Relaxed structures from a DFT study of these cases:
- the reaction Al(Me2amd)2* + F* + H(Me2amd)(g) → Al(Me2amd)3* + HF(g) (Me2amd = N,N'-dimethylacetamidinate) at a top Al atom (originally bonded to 3 F and 3 O) on fluorinated α-Al2O3(0001), with 10.2 F per nm²
- the reaction Al(Me2amd)3* → Al vacancy + Al(Me2amd)3(g) (Me2amd = N,N'-dimethylacetamidinate) at a top Al atom (originally bonded to 3 F and 3 O) on fluorinated α-Al2O3(0001), with 10.2 F per nm²
- the reaction Al* + 3 F* → Al vacancy + AlF3(g) at a top Al atom (originally bonded to 3 F and 3 O) on fluorinated α-Al2O3(0001), with 10.2 F per nm²
- the reaction Al* + 3 F* + 3 H(Me2amd)(g) → Al vacancy + Al(Me2amd)3(g) + 3 HF(g) (Me2amd = N,N'-dimethylacetamidinate) at a top Al atom (originally bonded to 3 F and 3 O) on fluorinated α-Al2O3(0001), with 10.2 F per nm²
- a top Al atom (originally bonded to 3 F and 3 O) carrying 2 Me2amd (the surface has 2 F fewer; Me2amd = N,N'-dimethylacetamidinate) on fluorinated α-Al2O3(0001), with 10.2 F per nm²
- a top Al atom (originally bonded to 3 F and 3 O) carrying 3 Me2amd (the surface has 3 F fewer; Me2amd = N,N'-dimethylacetamidinate) on fluorinated α-Al2O3(0001), with 10.2 F per nm²

They can include metastable forms and reference structures, such as a clean host or a free molecule. Learned potentials proposed many of the starting structures, and made any amorphous part.

A slab (Al56C12F25H27N6O70), relaxed in r2SCAN+rVV10 with the first 42 atoms held:
196
Lattice="12.5758 0 0 -6.2879 10.891 0 0 0 30" pbc="T T F"
F 8.126 1.446 6.001
F 3.639 3.002 6.001
F -0.848 4.56 6
F 7.23 6.113 6.001
F 2.74 7.672 6
F -1.755 9.225 6
F 6.331 10.783 6
Al 0.031 0.167 7.603
Al 8.114 1.724 7.604
Al 3.624 3.28 7.603
Al -0.867 4.836 7.604
Al 7.217 6.391 7.604
Al 2.726 7.947 7.604
Al -1.766 9.503 7.603
F 8.436 0.029 8.319
F 3.944 1.584 8.319
F -0.547 3.14 8.318
F 7.538 4.697 8.318
F 3.046 6.253 8.318
F -1.445 7.808 8.318
F 6.639 9.364 8.318
O 11.106 0.622 8.385
O 1.325 1.072 8.357
O 6.614 2.178 8.385
O 9.409 2.628 8.357
O 2.123 3.734 8.385
O 4.918 4.184 8.357
O -2.368 5.29 8.385
O 0.427 5.74 8.357
O 5.716 6.846 8.385
O -4.065 7.295 8.357
O 1.225 8.402 8.385
O 4.02 8.852 8.357
O -3.267 9.957 8.384
O -0.472 10.407 8.357
Al 5.508 1.033 9.221
Al 1.017 2.589 9.221
Al 9.102 4.145 9.221
Al 4.61 5.701 9.221
Al 0.118 7.257 9.221
Al -4.372 8.813 9.221
Al 3.712 10.369 9.221
Al 2.656 0.475 9.538
Al 10.746 2.022 9.545
Al 6.255 3.579 9.549
Al 1.766 5.137 9.542
Al -2.73 6.688 9.535
Al 5.363 8.252 9.542
Al 0.876 9.812 9.542
O 4.287 0.12 10.448
O 6.816 0.526 10.495
O 9.615 0.894 10.469
O -0.208 1.671 10.457
O 2.324 2.09 10.472
O 5.118 2.459 10.484
O 7.87 3.217 10.473
O 10.404 3.638 10.476
O 0.624 4.021 10.463
O 3.386 4.791 10.465
O 5.916 5.195 10.483
O 8.712 5.561 10.466
O -1.094 6.335 10.461
O 1.424 6.768 10.515
O 4.23 7.134 10.483
O 6.989 7.879 10.459
O -3.063 8.294 10.467
O -0.257 8.688 10.482
O 2.5 9.427 10.494
O 5.012 9.855 10.497
O -4.763 10.232 10.457
Al -1.804 9.356 11.246
Al 0.017 0.019 11.32
Al 8.107 1.567 11.326
Al 3.589 3.127 11.309
Al -0.894 4.67 11.28
Al 7.205 6.223 11.29
Al 2.736 7.785 11.331
Al 5.341 1.07 11.831
Al 0.874 2.592 11.812
Al 8.957 4.126 11.825
Al 4.488 5.689 11.821
Al 0.002 7.252 11.808
Al -4.506 8.807 11.801
Al 3.619 10.37 11.836
O 8.381 0.119 12.624
O 1.092 0.96 12.607
O 9.184 2.494 12.63
O -0.635 3.247 12.648
O 2.173 3.621 12.614
O 4.7 4.046 12.627
O -2.316 5.181 12.614
O 5.771 6.731 12.629
O 8.302 7.143 12.631
O -1.509 7.907 12.621
O 6.562 9.46 12.604
O -3.196 9.832 12.576
O -0.737 10.287 12.625
O 11.187 0.484 12.654
O 3.833 1.665 12.665
O 6.669 1.998 12.703
O 7.45 4.78 12.676
O 0.219 5.609 12.652
O 2.982 6.392 12.665
O 1.295 8.329 12.721
O 3.791 8.729 12.76
Al 0.854 9.972 13.374
Al 1.858 5.23 13.543
Al -2.657 6.787 13.548
Al 2.612 0.534 13.619
Al 10.787 2.076 13.618
Al 5.494 8.348 13.552
Al 6.294 3.618 13.658
Al -1.915 9.326 13.812
Al 3.531 3.074 13.899
Al -1 4.651 13.854
Al 7.083 6.208 13.877
Al 8 1.496 13.985
Al 2.624 7.824 14.001
Al 6.25 10.885 13.96
F 9.601 1.123 14.69
O 10.491 3.551 14.744
O 3.143 4.619 14.72
O -1.321 6.162 14.746
O 6.821 7.728 14.736
O -2.96 8.202 14.718
F -0.329 8.749 14.693
O -4.765 10.418 14.726
F -2.224 10.808 14.678
O 7.085 0.151 14.817
O -0.404 1.543 14.779
O 2.413 1.99 14.765
F 5.068 2.73 14.753
O 7.688 3.053 14.809
F 0.562 4.139 14.796
O 6.002 5.104 14.777
F 8.664 5.687 14.789
O 1.497 6.636 14.756
O 5.178 9.675 14.795
F 4.167 7.143 14.883
O 2.436 9.178 15.28
Al 8.985 4.009 15.45
Al -0.036 7.112 15.391
Al -4.5 8.808 15.355
Al 0.902 2.446 15.467
Al 4.456 5.426 15.494
Al 4.002 9.664 16.05
Al 1.273 10.2 16.4
H 4.974 0.689 16.653
H 6.439 2.022 16.857
H 6.023 7.56 16.885
F -4.435 8.853 17.031
F 0.86 2.814 17.086
F 9.063 4.377 17.068
F 4.314 5.302 17.137
N -0.492 9.714 17.127
N 10.382 0.273 17.191
N 8.186 0.946 17.244
N -0.191 7.434 17.188
H 6.116 10.592 17.217
H -2.48 10.444 17.298
N 4.184 8.388 17.414
C -1.453 10.797 17.39
H 0.408 5.442 17.454
C 7.196 1.955 17.633
C 9.438 1.065 17.683
H 7.631 2.945 17.73
C -0.8 8.536 17.654
C 11.705 0.286 17.82
C 5.45 7.763 17.786
H -0.461 1.291 17.895
C -0.255 6.167 17.934
H -1.262 5.739 17.953
N 2.124 9.21 18.078
H 5.324 6.825 18.315
H -2.825 8.391 18.261
C 3.185 8.426 18.292
H 4.967 0.334 18.389
H 10.547 2.758 18.399
H 6.052 8.442 18.397
H 6.705 1.701 18.579
C -1.835 8.422 18.728
C 9.818 2.034 18.764
H 5.396 10.723 18.818
H 0.108 6.291 18.957
H 0.809 10.461 19.119
H 8.967 2.575 19.158
H 3.59 6.579 19.243
H -1.709 7.514 19.308
C 1.396 9.562 19.297
H -1.814 9.284 19.393
C 3.302 7.589 19.537
H 10.291 1.48 19.578
H 0.699 8.785 19.634
H 2.371 7.537 20.091
H 2.074 9.781 20.127
H 4.083 7.969 20.201

A slab (Al56C12F25H27N6O70), relaxed in r2SCAN+rVV10 with the first 42 atoms held:
196
Lattice="12.5758 0 0 -6.2879 10.891 0 0 0 30" pbc="T T F"
F 8.126 1.446 6.001
F 3.639 3.002 6.001
F -0.848 4.56 6
F 7.23 6.113 6.001
F 2.74 7.672 6
F -1.755 9.225 6
F 6.331 10.783 6
Al 0.031 0.167 7.603
Al 8.114 1.724 7.604
Al 3.624 3.28 7.603
Al -0.867 4.836 7.604
Al 7.217 6.391 7.604
Al 2.726 7.947 7.604
Al -1.766 9.503 7.603
F 8.436 0.029 8.319
F 3.944 1.584 8.319
F -0.547 3.14 8.318
F 7.538 4.697 8.318
F 3.046 6.253 8.318
F -1.445 7.808 8.318
F 6.639 9.364 8.318
O 11.106 0.622 8.385
O 1.325 1.072 8.357
O 6.614 2.178 8.385
O 9.409 2.628 8.357
O 2.123 3.734 8.385
O 4.918 4.184 8.357
O -2.368 5.29 8.385
O 0.427 5.74 8.357
O 5.716 6.846 8.385
O -4.065 7.295 8.357
O 1.225 8.402 8.385
O 4.02 8.852 8.357
O -3.267 9.957 8.384
O -0.472 10.407 8.357
Al 5.508 1.033 9.221
Al 1.017 2.589 9.221
Al 9.102 4.145 9.221
Al 4.61 5.701 9.221
Al 0.118 7.257 9.221
Al -4.372 8.813 9.221
Al 3.712 10.369 9.221
Al 2.67 0.478 9.537
Al 10.75 2.031 9.54
Al 6.254 3.585 9.547
Al -2.732 6.69 9.541
Al 5.356 8.244 9.542
Al 0.869 9.807 9.533
Al 1.767 5.135 9.55
O 4.299 0.105 10.46
O 6.819 0.519 10.493
O 9.618 0.91 10.475
O -0.205 1.676 10.465
O 2.323 2.085 10.487
O 5.131 2.452 10.47
O 7.889 3.222 10.472
O 10.412 3.642 10.496
O 0.623 4.012 10.487
O 3.386 4.778 10.463
O 5.92 5.194 10.475
O 8.715 5.568 10.48
O -1.112 6.333 10.472
O 1.419 6.749 10.479
O 4.219 7.122 10.467
O 6.985 7.887 10.465
O -3.068 8.301 10.482
O -0.272 8.682 10.465
O 2.491 9.452 10.453
O 5.023 9.872 10.479
O -4.753 10.239 10.467
Al 0.027 0.022 11.269
Al 8.095 1.572 11.305
Al 3.613 3.126 11.314
Al -0.891 4.684 11.313
Al 7.184 6.222 11.312
Al 2.709 7.785 11.29
Al -1.784 9.346 11.265
Al 5.402 1.051 11.832
Al 0.895 2.618 11.842
Al 8.953 4.161 11.827
Al 4.458 5.692 11.842
Al -0.008 7.232 11.809
Al -4.515 8.79 11.81
Al 3.602 10.362 11.79
O 8.405 0.158 12.646
O 11.179 0.519 12.634
O 1.073 0.956 12.644
O 3.878 1.667 12.614
O 6.724 2.037 12.647
O 4.705 4.052 12.62
O 0.194 5.602 12.642
O 5.766 6.725 12.628
O 8.295 7.152 12.645
O 1.268 8.283 12.599
O 3.79 8.727 12.598
O 6.559 9.457 12.634
O -3.203 9.842 12.605
O 9.217 2.523 12.668
O -0.631 3.215 12.72
O 2.199 3.612 12.659
O 7.441 4.798 12.663
O -2.316 5.138 12.69
O 2.944 6.348 12.659
O -1.519 7.911 12.655
O -0.681 10.279 12.683
Al 2.71 0.559 13.482
Al 10.77 2.074 13.546
Al 0.966 9.892 13.468
Al 6.292 3.644 13.634
Al -2.684 6.785 13.579
Al 5.379 8.303 13.612
Al 1.863 5.195 13.7
Al 6.193 10.831 13.847
Al 8.087 1.592 13.93
Al 3.553 3.112 13.922
Al -0.924 4.674 13.916
Al 7.028 6.221 13.913
Al 2.618 7.764 13.878
Al -1.887 9.322 13.851
F 6.992 0.395 14.689
O 2.508 1.919 14.707
F 5.119 2.665 14.654
F 8.67 5.684 14.738
F 4.16 7.402 14.688
O -3.014 8.241 14.744
O 2.222 9.321 14.678
O 5.072 9.765 14.703
F -2.25 10.797 14.709
O 7.694 3.096 14.775
F 0.603 4.289 14.755
O 3.233 4.623 14.83
O 6.023 5.072 14.816
O -1.339 6.205 14.777
O 1.48 6.696 14.771
O 6.795 7.771 14.754
F -0.357 8.853 14.81
O 9.669 1.128 14.922
O -2.013 3.503 14.95
O -4.844 10.538 14.856
O -0.415 1.458 15.002
Al 3.53 10.262 15.312
Al -0.043 7.162 15.44
Al -4.552 8.823 15.404
Al 1.247 1.292 15.646
Al 8.92 4.014 15.564
Al 4.612 5.003 15.901
Al 10.961 2.13 16.337
H -1.198 4.987 16.765
H 8.178 0.97 16.857
F 4.696 3.73 17.027
F 4.58 6.298 16.977
H 1.82 8.685 16.988
H -2.965 6.966 17.067
F -0.17 7.473 17.068
F -4.548 9.035 17.066
N 3.499 9.89 17.131
N 9.169 2.795 17.213
N -0.183 3.222 17.24
N 8.986 4.993 17.208
H 3.306 7.763 17.288
N 1.461 1.618 17.421
H 0.408 5.246 17.418
H 2.952 0.17 17.543
C -0.483 4.627 17.494
C 2.763 8.679 17.524
C 8.211 1.742 17.615
H 7.926 6.752 17.559
H 7.205 2.162 17.693
C -3.638 6.359 17.672
N 11.046 0.81 17.847
C 0.955 2.799 17.789
H 3.527 1.816 17.893
C 2.7 1.113 18.024
C 8.998 3.941 17.963
C 4.309 10.448 18.008
H 2.576 4.077 18.303
H -0.919 4.796 18.49
H 8.493 1.267 18.558
H 2.526 8.7 18.588
H -3.343 6.453 18.717
C 1.714 3.609 18.794
H 4.803 8.595 18.917
H 2.557 0.898 19.088
C 11.385 1.427 19.14
H -1.372 2.496 19.091
C 4.724 9.641 19.211
H 1.112 4.376 19.268
H -0.146 1.279 19.429
C 8.762 3.954 19.434
H 2.121 2.951 19.56
H 7.75 4.313 19.637
H 5.69 9.977 19.579
H 10.755 1.033 19.939
H 8.886 2.968 19.871
H 9.453 4.649 19.915
H 4.002 9.704 20.03

A slab (Al56C12F25H27N6O70), relaxed in r2SCAN+rVV10 with the first 42 atoms held:
196
Lattice="12.5758 0 0 -6.2879 10.891 0 0 0 30" pbc="T T F"
F 8.126 1.446 6.001
F 3.639 3.002 6.001
F -0.848 4.56 6
F 7.23 6.113 6.001
F 2.74 7.672 6
F -1.755 9.225 6
F 6.331 10.783 6
Al 0.031 0.167 7.603
Al 8.114 1.724 7.604
Al 3.624 3.28 7.603
Al -0.867 4.836 7.604
Al 7.217 6.391 7.604
Al 2.726 7.947 7.604
Al -1.766 9.503 7.603
F 8.436 0.029 8.319
F 3.944 1.584 8.319
F -0.547 3.14 8.318
F 7.538 4.697 8.318
F 3.046 6.253 8.318
F -1.445 7.808 8.318
F 6.639 9.364 8.318
O 11.106 0.622 8.385
O 1.325 1.072 8.357
O 6.614 2.178 8.385
O 9.409 2.628 8.357
O 2.123 3.734 8.385
O 4.918 4.184 8.357
O -2.368 5.29 8.385
O 0.427 5.74 8.357
O 5.716 6.846 8.385
O -4.065 7.295 8.357
O 1.225 8.402 8.385
O 4.02 8.852 8.357
O -3.267 9.957 8.384
O -0.472 10.407 8.357
Al 5.508 1.033 9.221
Al 1.017 2.589 9.221
Al 9.102 4.145 9.221
Al 4.61 5.701 9.221
Al 0.118 7.257 9.221
Al -4.372 8.813 9.221
Al 3.712 10.369 9.221
Al 2.668 0.479 9.54
Al 10.75 2.029 9.546
Al 6.249 3.579 9.548
Al -2.727 6.692 9.535
Al 5.361 8.25 9.538
Al 0.87 9.809 9.534
Al 1.763 5.131 9.551
O 4.301 0.107 10.462
O 6.819 0.517 10.484
O 9.617 0.908 10.479
O -0.21 1.675 10.472
O 2.32 2.083 10.485
O 5.121 2.452 10.475
O 7.881 3.224 10.467
O 10.407 3.644 10.499
O 0.615 4.012 10.491
O 3.383 4.778 10.466
O 5.916 5.195 10.475
O 8.718 5.569 10.473
O -1.11 6.334 10.468
O 1.422 6.749 10.482
O 4.222 7.125 10.463
O 6.989 7.889 10.458
O -3.062 8.302 10.479
O -0.266 8.681 10.465
O 2.5 9.446 10.463
O 5.02 9.873 10.493
O -4.75 10.242 10.462
Al 0.035 0.023 11.299
Al 8.084 1.569 11.297
Al 3.598 3.115 11.329
Al -0.898 4.687 11.319
Al 7.192 6.227 11.286
Al 2.715 7.783 11.28
Al -1.779 9.349 11.269
Al 5.374 1.042 11.842
Al 8.951 4.161 11.824
Al 4.466 5.687 11.818
Al -0.005 7.24 11.802
Al -4.486 8.806 11.802
Al 3.611 10.369 11.805
Al 0.871 2.61 11.852
O 8.393 0.143 12.638
O 3.861 1.662 12.649
O 6.695 2.028 12.641
O 4.693 4.055 12.622
O 0.191 5.606 12.63
O 5.766 6.742 12.611
O 8.306 7.151 12.633
O -1.502 7.909 12.646
O 1.285 8.287 12.604
O 3.811 8.704 12.635
O 6.586 9.485 12.602
O -3.181 9.846 12.595
O 11.186 0.525 12.664
O 1.066 0.973 12.656
O 9.188 2.524 12.651
O -0.66 3.214 12.738
O 2.182 3.602 12.653
O 7.439 4.802 12.651
O -2.32 5.149 12.691
O 2.962 6.353 12.661
O -0.669 10.273 12.679
Al 5.472 8.363 13.521
Al 0.972 9.886 13.493
Al 2.671 0.53 13.562
Al 10.723 2.074 13.564
Al 6.258 3.642 13.612
Al 1.805 5.191 13.635
Al -2.657 6.793 13.587
Al -1.876 9.326 13.845
Al 12.524 0.01 13.926
Al 8.064 1.578 13.911
Al -0.96 4.665 13.943
Al 7.091 6.243 13.862
Al 2.614 7.777 13.861
Al 3.5 3.07 13.951
F 6.983 0.376 14.69
F 5.074 2.738 14.728
O 7.615 3.072 14.742
F 0.587 4.297 14.724
O 1.503 6.692 14.744
O 6.794 7.774 14.72
O -2.996 8.232 14.712
O 2.274 9.315 14.718
O 5.095 9.735 14.665
F -2.212 10.786 14.723
O 9.641 1.12 14.847
O 2.49 1.879 14.765
O 3.178 4.635 14.775
O 6.012 5.136 14.753
F 8.673 5.673 14.768
O -1.314 6.214 14.789
F 4.15 7.228 14.839
F -0.326 8.846 14.797
O -4.801 10.498 14.796
O 10.472 3.529 14.949
O -0.386 1.493 15.139
Al 3.592 10.301 15.323
Al -0.008 7.16 15.44
Al -4.525 8.822 15.407
Al 4.483 5.531 15.454
Al 8.791 3.976 15.594
Al 1.306 1.355 15.943
Al 11.025 2.331 16.399
H 8.368 0.793 16.742
H 2.564 8.319 16.916
H -2.01 5.23 16.991
H 7.148 6.536 17.033
H 3.466 1.951 17.081
N 1.573 2.842 17.131
F 4.506 5.678 17.112
F 0.073 7.492 17.064
F -4.471 8.662 17.058
N 3.832 9.964 17.145
N 9.075 2.738 17.195
N -0.528 3.764 17.248
N 8.25 4.797 17.248
F 1.358 0.313 17.272
H 4.199 7.864 17.407
C 8.267 1.536 17.516
H 3.507 3.653 17.513
C 3.413 8.609 17.531
H 7.205 1.794 17.558
C 2.944 2.728 17.639
C 0.771 3.756 17.607
C -1.31 4.881 17.748
C 7.714 6.019 17.801
N 11.196 1.012 17.863
C 8.556 3.766 17.964
H -0.708 5.747 17.99
C 4.662 10.598 17.97
H 1.329 5.771 18.109
H 8.512 6.691 18.123
H 8.576 1.079 18.457
H -1.888 4.62 18.647
C 1.286 4.785 18.578
H 7.042 5.809 18.634
H 3.078 8.588 18.57
H 2.957 2.433 18.693
H 5.502 8.787 18.713
H 2.284 4.542 18.924
C -0.842 1.608 19.096
H 0.251 1.586 19.12
C 5.332 9.803 19.059
H -1.167 2.643 19.16
H 6.298 10.242 19.29
C 8.288 3.638 19.427
H 0.625 4.868 19.442
H 7.227 3.436 19.599
H 8.869 2.827 19.858
H 8.527 4.573 19.934
H 11.351 1.096 19.979
H 4.731 9.749 19.971

A slab (Al56C12F25H27N6O70), relaxed in r2SCAN+rVV10 with the first 42 atoms held:
196
Lattice="12.5758 0 0 -6.2879 10.891 0 0 0 30" pbc="T T F"
F 8.126 1.446 6.001
F 3.639 3.002 6.001
F -0.848 4.56 6
F 7.23 6.113 6.001
F 2.74 7.672 6
F -1.755 9.225 6
F 6.331 10.783 6
Al 0.031 0.167 7.603
Al 8.114 1.724 7.604
Al 3.624 3.28 7.603
Al -0.867 4.836 7.604
Al 7.217 6.391 7.604
Al 2.726 7.947 7.604
Al -1.766 9.503 7.603
F 8.436 0.029 8.319
F 3.944 1.584 8.319
F -0.547 3.14 8.318
F 7.538 4.697 8.318
F 3.046 6.253 8.318
F -1.445 7.808 8.318
F 6.639 9.364 8.318
O 11.106 0.622 8.385
O 1.325 1.072 8.357
O 6.614 2.178 8.385
O 9.409 2.628 8.357
O 2.123 3.734 8.385
O 4.918 4.184 8.357
O -2.368 5.29 8.385
O 0.427 5.74 8.357
O 5.716 6.846 8.385
O -4.065 7.295 8.357
O 1.225 8.402 8.385
O 4.02 8.852 8.357
O -3.267 9.957 8.384
O -0.472 10.407 8.357
Al 5.508 1.033 9.221
Al 1.017 2.589 9.221
Al 9.102 4.145 9.221
Al 4.61 5.701 9.221
Al 0.118 7.257 9.221
Al -4.372 8.813 9.221
Al 3.712 10.369 9.221
Al 2.67 0.478 9.537
Al 10.75 2.031 9.54
Al 6.254 3.585 9.547
Al -2.732 6.69 9.541
Al 5.356 8.244 9.543
Al 0.869 9.807 9.533
Al 1.767 5.135 9.551
O 4.299 0.105 10.46
O 6.819 0.519 10.493
O 9.617 0.91 10.475
O -0.205 1.676 10.465
O 2.323 2.085 10.487
O 5.131 2.452 10.47
O 7.889 3.221 10.472
O 10.412 3.642 10.496
O 0.623 4.012 10.488
O 3.386 4.778 10.463
O 5.92 5.194 10.474
O 8.716 5.568 10.48
O -1.112 6.333 10.472
O 1.419 6.75 10.479
O 4.219 7.122 10.466
O 6.985 7.887 10.465
O -3.067 8.301 10.482
O -0.272 8.682 10.465
O 2.491 9.452 10.453
O 5.023 9.872 10.479
O -4.753 10.24 10.466
Al 0.027 0.022 11.269
Al 8.095 1.572 11.305
Al 3.613 3.125 11.314
Al -0.89 4.684 11.313
Al 7.184 6.222 11.312
Al 2.708 7.785 11.291
Al -1.784 9.345 11.265
Al 5.401 1.05 11.832
Al 0.896 2.619 11.842
Al 8.953 4.161 11.827
Al 4.458 5.693 11.842
Al -0.007 7.233 11.81
Al -4.515 8.791 11.81
Al 3.601 10.362 11.79
O 8.406 0.158 12.648
O 11.178 0.519 12.633
O 1.073 0.957 12.644
O 3.877 1.667 12.614
O 6.725 2.037 12.646
O 4.704 4.052 12.619
O 0.195 5.602 12.643
O 5.765 6.726 12.628
O 8.295 7.153 12.644
O 1.269 8.283 12.599
O 3.79 8.727 12.598
O 6.559 9.457 12.634
O -3.203 9.842 12.605
O 9.218 2.523 12.668
O -0.631 3.216 12.72
O 2.199 3.613 12.66
O 7.441 4.799 12.661
O -2.316 5.138 12.69
O 2.944 6.349 12.659
O -1.519 7.912 12.655
O -0.681 10.279 12.683
Al 2.709 0.559 13.483
Al 10.771 2.074 13.544
Al 0.966 9.892 13.469
Al 6.293 3.643 13.63
Al -2.684 6.785 13.579
Al 5.378 8.303 13.612
Al 1.863 5.196 13.701
Al 6.192 10.832 13.847
Al 8.087 1.592 13.931
Al 3.553 3.112 13.923
Al -0.924 4.675 13.918
Al 7.027 6.222 13.912
Al 2.618 7.765 13.879
Al -1.887 9.323 13.851
F 6.991 0.396 14.689
O 2.508 1.919 14.708
F 5.12 2.665 14.652
F 8.67 5.687 14.734
F 4.16 7.402 14.69
O -3.016 8.242 14.743
O 2.222 9.321 14.679
O 5.073 9.764 14.702
F -2.251 10.797 14.709
O 7.694 3.098 14.771
F 0.602 4.29 14.757
O 3.235 4.623 14.832
O 6.024 5.07 14.813
O -1.34 6.206 14.778
O 1.48 6.696 14.771
O 6.794 7.771 14.753
F -0.358 8.853 14.811
O 9.669 1.127 14.927
O -2.016 3.502 14.95
O -4.845 10.54 14.856
O -0.418 1.459 15
Al 3.531 10.26 15.316
Al -0.043 7.162 15.44
Al -4.555 8.823 15.404
Al 1.244 1.295 15.646
Al 8.918 4.021 15.561
Al 4.617 4.997 15.901
Al 10.948 2.132 16.33
H -1.212 4.99 16.777
H 8.225 0.923 16.887
H 1.898 8.596 16.935
F 4.699 3.721 17.025
F 4.603 6.288 16.98
H -3.008 6.974 16.983
F -0.16 7.473 17.069
F -4.55 9.036 17.066
N 3.509 9.885 17.135
N 9.134 2.797 17.212
N -0.198 3.223 17.242
N 8.991 4.998 17.201
N 1.448 1.62 17.422
H 3.395 7.76 17.373
H 2.943 0.175 17.541
C -0.507 4.622 17.512
H 0.382 5.247 17.46
C 2.799 8.659 17.533
C 8.188 1.733 17.603
H 7.166 2.122 17.605
C -3.604 6.367 17.662
H 7.951 6.753 17.668
C 0.937 2.797 17.794
N 11.021 0.829 17.851
H 3.513 1.821 17.899
C 2.687 1.115 18.026
C 8.944 3.941 17.954
C 4.299 10.462 18.017
H 2.517 4.121 18.317
H -0.962 4.773 18.502
H 8.428 1.314 18.585
H 2.486 8.718 18.576
H -3.182 6.471 18.663
C 1.685 3.605 18.81
H 4.804 8.626 18.952
H 2.543 0.893 19.088
C 11.343 1.46 19.14
H -1.421 2.528 19.08
C 4.706 9.673 19.234
H 1.061 4.336 19.314
H -0.189 1.324 19.441
C 8.596 3.939 19.4
H 7.505 3.934 19.49
H 2.131 2.945 19.551
H 5.659 10.026 19.617
H 10.709 1.07 19.938
H 8.984 3.061 19.908
H 8.958 4.843 19.887
H 3.968 9.732 20.038
